Compound, Case, Theory, Remark, Isotropic component of the ⁴⁵Sc hyperfine interaction [MHz], b(⁴⁵Sc) (where A_∥ = a + 2b) [MHz]
4H-SiC, "As_{Si}-Sc_{Si}, 4H polytype, charge +1, spin 1/2, on the hexagonal site of Si and the quasi-cubic site of Si, about Cs symmetry, nucleus: Sc with 5 C at 2.09 to 2.89 Å, part of the defect, 2.16 Å from the atom with the most spin", DD-PBE0 on HSE06 geometries, transition-metal guests' couplings missed their lab check, 40.0, 30.6